Task: estimate the PET-MAD (a learned potential, unrelaxed) result for the Ge-site P impurity in the a-Ti₀.₆₂(Si,Ge)0.38 contact layer on Si₀.₅Ge₀.₅ (sample 1, site 1, coordination shell: 3 Ti, 2 Si).
Answer: impurity segregation energy from the bulk -1.12 eV

Task: estimate the PET-MAD (a learned potential) result for a Σ11(113) GB in Ir with interstitial H (site 1) and substitutional Cl (compressed site).
Answer: grain boundary segregation energy per defect -1.08 eV, grain boundary excess energy -2.36 J/m^2 and excess volume 1.72 Å

Task: estimate the r²SCAN (our DFT code, four layers) result for an oxygen adlayer on a Pt(111) slab at -0.5% strain with the second metal layer replaced by Cu.
Answer: O adatom adsorption energy (1/4 ML) -0.871 eV and differential O chemisorption energy (1/4 → 1/2 ML) -0.295 eV

Q: What does LDA (SIESTA, on a learned potential's structure, single-ζ) give for a Σ3(112) grain boundary in Ir with O in hole 1?
A: The specific resistance is 0.6109 fΩ m².

Q: What does OrbMol (a learned potential, on PBE0 structures) give for the formation of H₃Si–SiHF–NH₂ from SiHF and H₃Si–NH₂ by insertion?
A: The complex binding energy is 76.89 kJ mol⁻¹, the barrier to insertion is -16.06 kJ mol⁻¹ and the reaction energy ΔE is -199.83 kJ mol⁻¹.

Task: estimate the PET-MAD (a learned potential) result for oxygen on a monolayer of Rh on Ir on Rh(111) at -3.5% strain.
Answer: O adatom adsorption energy (1/4 ML) -2.69 eV, differential O chemisorption energy (1/4 → 1/2 ML) -2.29 eV, differential adsorption energy of oxygen on going from 1/2 to 1 monolayer -0.782 eV and ω_⊥ of adsorbed O at θ = 1/4 ML 532 cm-1

Task: estimate the r²SCAN (our DFT code, free layers: 2, k points: 12, layers: 5, spin orbit: False) result for O adsorbed on monolayer Ta on W/Mo(110) under +2% strain.
Answer: O adatom adsorption energy (1/4 ML) -5.16 eV and work function change at 1/4 ML -0.23 eV

Task: estimate the r²SCAN (VASP, relaxed) result for the sulfur impurity occupying silicon site 1 in plane 5, surrounded by 4 Si, at an amorphous Ti₀.₅₀Si₀.₅₀ contact on silicon (sample 17).
Answer: impurity segregation energy from the bulk -0.218 eV, change in n-type Schottky barrier height -0.722 eV and volume change on adding the dopant -0.0669 Å^3

Q: What does PET-MAD (a learned potential) give for a Σ11(332) grain boundary in Mo with O in hole 2 and O in hole 3 and O for its roomy atom?
A: The grain boundary segregation energy per defect is -2.25 eV and the excess volume is 1.19 Å.

Q: What does LDA (CP2K, on a learned potential's structure) give for a Σ3(111) GB in W with H segregated to the small-volume substitutional site?
A: The specific resistance is 1.620 fΩ m².

Task: estimate the r²SCAN (VASP, relaxed, arrangements: 3, test path: True) result for Be hopping along Si¹⁺-O-Si²⁺ at a Si(111)/SiO2 interface, model E (across 14: Si-O-Si 130°).
Answer: E_form vs. the atom in crystalline Si -1.51 eV and migration barrier height ΔE_m 1.13 eV

Q: What does PET-MAD (a learned potential) give for a Σ11(113) grain boundary in Mo with a vacancy at the tight site?
A: The grain boundary segregation energy per defect is -2.64 eV, the grain boundary excess energy is 1.78 J/m^2 and the excess volume is 0.202 Å.

Q: What does r²SCAN (VASP, relaxed) give for In for Ge in plane 4 (site 3, with 3 Ge and 1 Si as neighbours) at a contact of amorphous Ti0.50(Si,Ge)0.50 on Si0.5Ge0.5, sample 3?
A: The impurity segregation energy from the bulk is -0.0557 eV, the change in n-type Schottky barrier height is 0.438 eV and the volume change on adding the dopant is 0.276 Å^3.

Task: estimate the PET-MAD (a learned potential, unrelaxed) result for the Se_Si point defect in layer 1 of Si₀.₅Ge₀.₅/a-Ti₀.₅₀(Si,Ge)0.50 interface sample 3 (site 3, coordination environment: 2 Ti, 1 Ge, 2 Si).
Answer: impurity segregation energy from the bulk -2.07 eV

Q: What does PET-MAD (a learned potential, unrelaxed) give for the gallium impurity occupying silicon site 1 in plane 3, surrounded by 4 Si, at an amorphous Co₀.₅₀Si₀.₅₀ contact on silicon (sample 3)?
A: The impurity segregation energy from the bulk is 0.127 eV.

Q: What does HSE06 (Psi4) give for the insertion of SiH(SiH3) into H3C-SiH3?
A: The barrier to insertion is 26.78 kJ mol⁻¹, the reaction energy ΔE is -230.80 kJ mol⁻¹ and the singlet–triplet gap of the inserting species is 40.91 kJ mol⁻¹.